Calculated properties

At the r2SCAN+rVV10 with HSE06 band edges level, Ni at an interstitial site (Niᵢ) in ordered AlSb₀.₇₅As₀.₂₅ [P4̄3m, cubic] (ordered alloy) (remark: a lower state may be missing; a charge may not be stable; such peaks were too low in GaN) shows a vertical emission energy for radiative electron capture by the +1 state of 0.47 eV.
According to r2SCAN+rVV10 with HSE06 band edges, substitutional Nb on the Cd site (Nb_Cd) in sphalerite-type cadmium telluride (remark: a charge may not be stable; such peaks were too low in GaN) has a vertical emission energy for radiative electron capture by the +2 state of 1.22 eV.
According to r2SCAN with HSE06 band edges, substitutional Nb on the Zn site (Nb_Zn) in ordered Mg₀.₅Zn₀.₅O [Pmc2₁, orthorhombic] (ordered alloy) (remark: an unsure finite-size correction; such peaks were too low in GaN) has a photoluminescence peak energy for radiative recombination of a valence-band hole with the defect in charge state +2 of 1.14 eV.
At the r2SCAN with HSE06 band edges level, substitutional Na on the Si site (Na_Si) in Si₂CN₄ (silicon carbodiimide nitride) [Aea2, orthorhombic] (remark: an unsure finite-size correction; such peaks were too low in GaN) shows a vertical emission energy for radiative electron capture by the -2 state of 2.14 eV.
According to r2SCAN with HSE06 band edges + a polaron self-interaction correction, interstitial Pd in cubic SrTiO3 [Pm-3m] (remark: a lower state may be missing; such peaks were too low in GaN) has a photoluminescence peak energy for radiative recombination of a valence-band hole with the defect in charge state +1 of 1.47 eV.
At the r2SCAN+rVV10 with HSE06 band edges level, Nb on Cd's site in Mg3CdTe4 [P-43m] (an ordered alloy) (remark: such peaks were too low in GaN) shows a photoluminescence peak energy for radiative recombination of a valence-band hole with the defect in charge state 0 of 1.64 eV.
At the r2SCAN with HSE06 band edges + a polaron self-interaction correction level, substitutional K on the Zr site (K_Zr) in ordered Hf₀.₅Zr₀.₅O₂ [P2₁, monoclinic] (ordered alloy) (remark: such peaks were too low in GaN) shows a vertical emission energy for radiative electron capture by the -2 state of 2.70 eV.
According to r2SCAN with HSE06 band edges, interstitial Ti in cubic La2O3 [Ia-3] (remark: a lower state may be missing; an unsure finite-size correction; such peaks were too low in GaN) has a photoluminescence peak energy for radiative recombination of a valence-band hole with the defect in charge state +3 of 1.98 eV.